Computed values

When iridium replacing platinum in Pt₂NiZn in I4/mmm, No. 139 (1 in 16) is calculated with GGA-PBEsol, the substitution energy is 0.72 eV.
When CaPd₂In₇ in I4/mmm, No. 139 is calculated with PET-OMat-S (machine-learned potential), the volume is 23.9 Å³/atom.